Simulation summary

Task: estimate the PBEsol result for ScBN₂ (space group Cm) (+2.4% (100) biaxial strain, out-of-plane dimension fixed).
Answer: energy relative to the unstrained cell 15.63 meV/atom and mean in-plane stress, positive in tension 10.50 GPa

Q: What does MACE-MPA-0 (machine-learned potential) give for hexagonal tungsten trioxide (space group P6/mmm) (uniaxially strained by +1% along [11-20], zero transverse strain)?
A: The energy relative to the unstrained cell is 1.602 meV/atom and the uniaxial stress, positive in tension is 3.266 GPa.